Calculated properties

MACE-MPA-0 (machine-learned potential) predicts that a neutral Te vacancy (VTe) in USbTe (space group P4/nmm) (relative to the pure elements, supercell of 24 atoms) has an E_form of 3.35 eV. HSE06 gives La4Sc (101) (space group I4/mmm) (d_slab = 3.6 Å) (remark: doubtful: it includes the strain energy of another functional's geometry) a surface energy σ of 1.00 J m-2. rMS-RPBEl predicts that Fe substituting for Cr (8-fold site) in Mo4Cr3 (space group I4/mmm) (1 in 15) (remark: doubtful: it includes the strain energy of another functional's geometry) has a substitution energy of 0.25 eV. PBEsol gives Ba4As2Se (space group Fd-3m) a formation energy per atom of -1.27 eV per atom. HISS gives TiHg (space group P4/mmm) a density of electronic states g(E) within roughly 0.2 eV on either side of the Fermi level of 0.477 states/eV per atom, a spin polarisation of the electronic states near the Fermi level of 13.27 % and a max. atomic spin moment ms of 1.123 Bohr magnetons. PBEsol+DMFT gives Co substituting for Mn in Mn2Pd4SnSb (space group R-3m) (1 in 8) a largest paramagnetic-state d-shell local moment at long times of 3.974 Bohr magnetons and a largest instantaneous d-shell moment m_inst of 4.050 Bohr magnetons. BEEF-vdW gives EuMg2Ge2 (space group Fmmm) a calculated energy band gap of 0.00 eV. r2SCAN gives Zr6VNiO2 (space group Amm2) a volume of 16.6 Å^3/atom.